## alpha-Al2O3 (R-3c, #167), Zr substituting for Al (Zr_Al), net spin 0 μB at charge +1 and 1 μB at charge 0
DD-r2SCAN results
mass-weighted displacement ΔQ between the charge states (+1/0): 1.14 amu^½ Å
largest displacement of an atom between the charge states (+1/0): 0.10 Å